r²SCAN on HSE06 geometries gives N on O's site next to N on O's site in HfO2 (space group Pca21) (charge +3, spin 1/2, on the O site with 3 Hf at a mean 2.10 Å and the O site with 4 Hf at a mean 2.18 Å, about C1 symmetry, nucleus: Hf with 6 O at 1.96 to 2.35 Å and 2 N at 2.21 to 2.70 Å, 2.7 Å from the atom with the most spin) (remark: the electron may be partly the host's own; the isotropic part lacks core polarization) an isotropic hyperfine coupling constant of ¹⁷⁷Hf of 67.1 MHz and a ¹⁷⁷Hf anisotropic hyperfine parameter b (A∥ = a + 2b) of 6.56 MHz.